{"formula": "A-type lanthana", "case": "oxygen divacancy (V_{O}–V_{O}), charge +1, spin 1/2, on the O site with 6 La at a mean 2.73 Å and the O site with 4 La at a mean 2.39 Å, about Cs symmetry, nucleus: La with 6 O at 2.32 to 2.76 Å, 6.82 Å from the atom with the most spin, mean of 2 alike", "xc": "PBEsol on HSE06 geometries", "remark": "hardly checked against measurements for such a metal; the orbital term is left out, and may be large; the isotropic part lacks core polarization", "¹³⁹La isotropic hyperfine coupling constant [MHz]": 79.1, "anisotropic HF constant b of ¹³⁹La (defined by A∥ = a + 2b) [MHz]": 12.7}